At the PBE0 level, Ru2SiGe (P21) (remark: doubtful: it includes the strain energy of another functional's geometry) shows an energy of mixing ΔE_mix (reference states: RuSi and RuGe, both in space group P213) of 14.03 meV per atom.